Simulation summary

Task: estimate the DFT-r2SCAN result for Fe2Ni9Pd [P4/mmm].
Answer: Fe–Ni nearest-neighbor distance 2.45 Å, nearest-neighbour spacing d(Ni–Ni) 2.47 Å and Ni–Pd nearest-neighbor distance 2.51 Å